{"formula": "Sr2Na4Se3S", "sg": "No. 8", "xc": "LDA", "remark": "doubtful: it includes the strain energy of another functional's geometry", "formation energy [eV per atom]": -1.50}
{"formula": "NiAg2Ir4", "sg": "No. 8", "xc": "MACE-MPA-0 (machine-learned potential)", "G_H [GPa]": 83.33, "Hill Young's modulus E_H [GPa]": 222.9, "ω_max(Γ) of the simulation cell [cm⁻¹]": 188.5, "ν_VRH": 0.338, "longitudinal wave velocity of the polycrystalline aggregate [km/s]": 4.479, "polycrystalline transverse sound velocity [km/s]": 2.218}
{"formula": "Zr7As4", "sg": "No. 2", "case": "neutral vacant As site (VAs) (site 3 of 4), Zr-rich environment, 44 atoms per supercell", "xc": "r²SCAN+SOC", "remark": "doubtful: it includes the strain energy of another functional's geometry", "formation energy E_f [eV]": 1.52}
{"formula": "CdGaNO", "sg": "No. 29", "case": "In atom occupying a Ga lattice site (InGa), 1 out of 8", "xc": "HSE06", "ΔE_sub [eV]": 1.47}
{"formula": "Mg3Se2Te", "sg": "No. 9", "case": "As atom occupying a Se lattice site (AsSe) (site 1 of 2), 1 out of 16", "xc": "PBEsol", "net spin magnetization integrated over the cell [Bohr magnetons]": 1, "maximum atom-resolved spin moment [Bohr magnetons]": 0.353}
{"formula": "Pt4GaSi", "sg": "No. 123", "case": "neutral vacant Si site (VSi), 24-atom supercell, referenced to the pure elements", "xc": "MACE-MPA-0 (machine-learned potential)", "formation energy E_f [eV]": 3.04}
{"formula": "Au6AgIn2", "sg": "No. 136", "case": "(100) facet, film 4.4 angstroms in thickness", "xc": "PBEsol", "theoretical bandgap [eV]": 0.00}
{"formula": "SrNi2Ge", "sg": "No. 166", "case": "(11-20) facet, film 8.2 angstroms in thickness", "xc": "OFR2", "theoretical bandgap [eV]": 0.00}
{"formula": "Sr2AuSb", "sg": "No. 225", "case": "neutral vacant Au site (VAu), 32-atom supercell, referenced to the pure elements", "xc": "SevenNet-l3i5 (machine-learned potential)", "formation energy E_f [eV]": 0.79}
{"formula": "Ni3AuSb8", "sg": "No. 148", "case": "(0001) facet, film 7.3 angstroms in thickness", "xc": "HSE06", "remark": "doubtful: it includes the strain energy of another functional's geometry", "surface energy per unit area [J/m²]": 1.13}
{"formula": "Sn3Sb6Te11Se", "sg": "Cm", "xc": "r²SCAN0", "theoretical bandgap [eV]": 1.33}
{"formula": "Ac2NOCl", "sg": "P3m1", "xc": "HSE06", "cell length a [Å]": 4.218, "lattice parameter c [Å]": 7.581}
{"formula": "CoRhAs2", "sg": "No. 11", "xc": "r2SCAN", "minimum interatomic distance [Å]": 2.282}
{"formula": "NaLi4NBr2", "sg": "R-3m", "case": "(11-20) surface, 7.6 Å film", "xc": "LDA", "IP [eV]": 3.77}
{"formula": "Ti2Pt2Se7Te", "sg": "No. 6", "xc": "r²SCAN+rVV10", "mean density of states in a window of roughly ±0.4 eV centred on E_F [states/eV per atom]": 0.338}
{"formula": "InCdTiCl6", "sg": "No. 149", "case": "(11-20) facet, film 13.2 angstroms in thickness", "xc": "HSEsol", "IP [eV]": 6.61}
{"formula": "Sn2HgS3", "sg": "I4/mmm", "case": "(100) surface, 3.9 Å film", "xc": "HSE03+SOC", "theoretical bandgap [eV]": 2.07}
{"formula": "HfZr5N5", "sg": "No. 12", "xc": "r2SCAN", "minimum interatomic distance [Å]": 2.224}
{"formula": "Ba2PtAl2", "sg": "No. 166", "xc": "HLE17", "mean density of states in a window of roughly ±0.2 eV centred on E_F [states/eV per atom]": 1.143}
{"formula": "MnPdP", "sg": "No. 129", "case": "(100) facet, film 3.6 angstroms in thickness", "xc": "HSE12s", "spin polarization near the Fermi level [%]": 92.78, "maximum atom-resolved spin moment [Bohr magnetons]": 4.333}
{"formula": "PdGeBi", "sg": "No. 12", "case": "(100) facet, film 8.8 angstroms in thickness", "xc": "HSE06", "theoretical bandgap [eV]": 0.00}
{"formula": "RbKAuP", "sg": "No. 38", "case": "neutral K on the Au site (KAu), cell size N_atoms = 32", "xc": "r2SCAN", "average nearest-neighbor outward relaxation at the defect site [Å]": 0.452, "largest displacement magnitude among host-lattice atoms [Å]": 0.722}
{"formula": "CsKPdH4", "sg": "I-4m2", "xc": "PBEsol", "cell volume per atom [A^3/atom]": 21.4}
{"formula": "WRu3CoSi5", "sg": "No. 99", "xc": "r2SCAN", "formation energy [eV per atom]": -0.38}